DFT results

* GaNbTaB (space group P3̄m1): r²SCAN plasma frequency 3.52 eV, r.m.s. Fermi speed 5.63 ×10⁵ m/s, electrical resistivity times electron MFP 23.9 ×10⁻¹⁶ Ω m², lowest Drude plasma frequency 3.49 eV, largest principal plasma frequency 3.53 eV, best-axis ρλ 21.9 ×10⁻¹⁶ Ω m²
* PmNaFr₂Cl₆ (space group Fm3̄m): r2SCAN+rVV10 closest Pm–Cl contact distance 2.70 angstrom, closest Na–Cl contact distance 2.72 angstrom, closest Fr–Cl contact distance 3.83 angstrom
* BaLuCo4O7 (space group Pna21): r2SCAN+U total magnetic moment per atom 0.08 μ_B/atom
* Zn₂Ca₂Si₃ (space group Cmcm): r²SCAN imaginary part of the interband dielectric function at 3 eV 22, imaginary part of the interband dielectric function at 5 eV 6.6